First-principles data

| compound | space group | case | theory | remark | result |
|---|---|---|---|---|---|
| ordered In0.8Al0.2N | Cm | (001) biaxial strain, ε = -1% | r2SCAN | - | strain energy 2.083 meV/atom; mean in-plane stress σ∥ (positive = tensile) -2.179 GPa |
| C7H11NO5 | P-1 | -1% uniaxial strain along [010] | r2SCAN+D3(BJ) | - | strain energy 0.039 meV/atom; stress along the uniaxial loading direction (positive for tension) -0.172 GPa |
| Ti5Al | Cmmm | (001) biaxial strain, ε∥ = +1.6%, ε⊥ = 0 | PET-MAD-S 1.6 (machine-learned potential) | - | strain energy 5.832 meV/atom; mean in-plane stress σ∥ (positive = tensile) 3.337 GPa |
| GeAs4STe6 | P-3m1 | (0001) biaxial strain, ε∥ = +1.5%, ε⊥ = 0 | r2SCAN+rVV10 | - | strain energy 4.528 meV/atom; mean in-plane stress σ∥ (positive = tensile) 1.774 GPa |
| Cu4AgAl5 | P4/mmm | +2.4% uniaxial strain along [110], other dimensions held | r2SCAN | doubtful: the k-mesh, or the interpolation on it, may be too coarse | strain energy 4.876 meV/atom; stress along the uniaxial loading direction (positive for tension) 4.515 GPa |
| ordered Ta0.25Nb0.75Ni2 | P3m1 | (10-10) biaxial strain, ε = +1% | PET-OMAD-S (machine-learned potential) | - | strain energy 2.363 meV/atom; mean in-plane stress σ∥ (positive = tensile) 3.008 GPa |
| SiGe7 | P-4m2 | -3% uniaxial strain along [001] | r2SCAN | - | strain energy 6.941 meV/atom; stress along the uniaxial loading direction (positive for tension) -3.057 GPa |
| TiGeSe | P4/nmm | [100] axis strained uniaxially by -0.5% | PBEsol | - | strain energy 0.341 meV/atom; stress along the uniaxial loading direction (positive for tension) -0.963 GPa |
| rhombohedral boron nitride | - | +3% [1-100]/[11-20] shear strain | r2SCAN+rVV10 | - | strain energy 9.035 meV/atom; tangential stress 10.96 GPa |
| Ta4IrCu3 | Pmmm | +1.5% uniaxial strain along [010] | SevenNet-0 (machine-learned potential) | - | strain energy 0.629 meV/atom; stress along the uniaxial loading direction (positive for tension) 0.908 GPa |
| ordered Sc0.6In0.4N | Immm | (100) biaxial strain, ε = +3% | PBEsol | - | strain energy 26.58 meV/atom; mean in-plane stress σ∥ (positive = tensile) 11.58 GPa |
| Pb7SnSe8 | Fm-3m | (001) biaxial strain, ε = -1% | GFN1-xTB (tight binding) | - | strain energy 4.736 meV/atom; mean in-plane stress σ∥ (positive = tensile) -3.053 GPa |
| inverse spinel magnesium orthotitanate | Imma | (001) biaxial strain, ε∥ = +3%, ε⊥ = 0 | PET-MAD-S 1.6 (machine-learned potential) | - | strain energy 19.92 meV/atom; mean in-plane stress σ∥ (positive = tensile) 9.388 GPa |
| AuCu I | - | (100) biaxial strain, ε = -3% | PBEsol | doubtful | strain energy 9.452 meV/atom |
| Zn2In2S5 | R3m | (11-20) biaxial strain, ε = -1.5% | r2SCAN+D3(BJ) | - | strain energy 3.354 meV/atom; mean in-plane stress σ∥ (positive = tensile) -1.588 GPa |
| In3AlNAs3 | P3m1 | +1.2% biaxial strain in the (0001) plane | HSE06 | - | strain energy 3.081 meV/atom; mean in-plane stress σ∥ (positive = tensile) 1.736 GPa |
| stannite CZTS | - | [110] axis strained uniaxially by +2.25% | r2SCAN | - | strain energy 2.728 meV/atom; stress along the uniaxial loading direction (positive for tension) 2.016 GPa |
| Ti3NbC2N2 | R3m | [11-20] axis strained uniaxially by -3% | GFN1-xTB (tight binding) | - | strain energy 8.708 meV/atom; stress along the uniaxial loading direction (positive for tension) -10.71 GPa |
| CuIn5 | P4/mmm | -4.5% biaxial strain in the (100) plane, other dimensions held | PET-MAD-S 1.6 (machine-learned potential) | - | strain energy 31.11 meV/atom; mean in-plane stress σ∥ (positive = tensile) -5.639 GPa |
| In6AlSb7 | R3m | +1.5% strain along [1-100], no Poisson relaxation | BEEF-vdW | - | strain energy 1.578 meV/atom; stress along the uniaxial loading direction (positive for tension) 0.925 GPa |
| Sc3InAl2N6 | Amm2 | +2.4% strain along [010], no Poisson relaxation | PET-OMAD-S (machine-learned potential) | - | strain energy 6.028 meV/atom; stress along the uniaxial loading direction (positive for tension) 7.185 GPa |
| ordered Ba0.75Sr0.25NiO2 | Imm2 | [001] axis strained uniaxially by -0.5% | PBEsol | - | strain energy 0.188 meV/atom; stress along the uniaxial loading direction (positive for tension) -0.674 GPa |
| NaAlSe2 | I-42d | [110] axis strained uniaxially by -1.6% | PET-OMat-S+D3(BJ) (machine-learned potential) | doubtful: it relaxed to a cell whose proportions differ from the given one's by over 8% | strain energy -0.853 meV/atom; stress along the uniaxial loading direction (positive for tension) 0.608 GPa |
| ZrSn2S4Se2 | Cm | [010] axis strained uniaxially by +2.4% | PET-OMat-S+D3(BJ) (machine-learned potential) | - | strain energy 3.961 meV/atom; stress along the uniaxial loading direction (positive for tension) 2.259 GPa |